Computed values

Task: estimate the PBEsol result for the (110) surface of HfPd5In4 [P4/mmm] (7.0 Å film) (remark: doubtful).
Answer: DOS near E_F (about ±0.2 eV) 0.554 states/eV per atom

Q: What does PBEsol give for cubic MgScPtAu(110) surface [F-43m, No. 216] (film 9.2 angstroms in thickness)?
A: The DOS near E_F (about ±0.2 eV) is 0.646 states/eV per atom.

Task: estimate the r2SCAN result for rhombohedral cobalt titanate(0001) surface [R-3, No. 148] (film 18.4 angstroms in thickness).
Answer: DOS near E_F (about ±0.2 eV) 0.286 states/eV per atom, spin polarization near the Fermi level -100 % and maximum spin magnetic moment on a single atom 2.654 Bohr magnetons

Task: estimate the optB88-vdW result for a (110)-oriented film of RuIr8 (around 12 Å thick, {100} surface in the parent cubic setting, substitutional Au on the outermost Ir sites).
Answer: DOS near E_F (about ±0.2 eV) 1.028 states/eV per atom

Task: estimate the r2SCAN+SOC result for Sr4IrAu [P4/mmm].
Answer: DOS near E_F (about ±0.2 eV) 0.147 states/eV per atom

Q: What does HSE03 give for tetragonal Ti8Al(001) surface [I4/mmm, No. 139] (film 5.9 angstroms in thickness)?
A: The DOS near E_F (about ±0.2 eV) is 0.928 states/eV per atom.

Task: estimate the PBEsol result for tetragonal PrFe2Si2(101) surface [I4/mmm, No. 139] (film 3.6 angstroms in thickness).
Answer: DOS near E_F (about ±0.2 eV) 0.938 states/eV per atom, spin polarization near the Fermi level 51.42 % and maximum spin magnetic moment on a single atom 0.757 Bohr magnetons

Task: estimate the vdW-DF-cx result for the (10-10) surface of Mg3Ir2CuIn3 [P-62m] (6.6 Å film).
Answer: DOS near E_F (about ±0.2 eV) 0.431 states/eV per atom